With SCAN, we obtain for Si5C3Ge2 (Imm2, No. 44) a density of states within about 0.2 eV of the Fermi level of 0.111 states/eV per atom.
With r²SCAN, we obtain for PdAu2In3 (R3m) (at 2 GPa) a lattice constant a of 4.512 Å, a lattice constant c of 22.13 Å, a density of 10.79 g/cm³, a mean distance to the nearest neighbour of 2.713 Å, a shortest distance from In to its first shell of neighbours of 2.678 Å and a longest distance from In to its first shell of neighbours of 3.354 Å.
With HSE06, we obtain for WVS2Se2 (P3m1) a largest spin moment on one atom of 1.027 μB.
Calculations on FeNbS4 (P-6m2) with revPBE yield a density of states within about 0.2 eV of the Fermi level of 0.631 states/eV per atom, a spin polarisation near the Fermi level of -16.90 % and a largest spin moment on one atom of 1.776 μB.